Crystal; Space group; Case; Theory; Lattice thermal conductivity in its best direction at 300 K by the Boltzmann equation in PBEsol [W/(m K)]; Lattice thermal conductivity in its worst direction at 300 K by the Boltzmann equation in PBEsol [W/(m K)]; Ratio of the best direction's lattice thermal conductivity to the worst's at 300 K by the Boltzmann equation in PBEsol; Mean lattice thermal conductivity with one isotope of each element at 300 K by the Boltzmann equation in PBEsol [W/(m K)]; Mean width of the phonons, as a share of their frequency, at 300 K by the Boltzmann equation in PBEsol [%]; Free path beyond which half of the heat is carried at 300 K by the Boltzmann equation in PBEsol [nm]
Zn2GaTaN4; I-42m; temperature: 300, grain: 20; DFT-PBEsol; 47.86; 40.91; 1.17; 49.68; 0.4; 191.0
chalcopyrite BeSiAs2; -; temperature: 300; DFT-PBEsol; 116.05; 114.8; 1.01; 116.18; 0.2; 456.7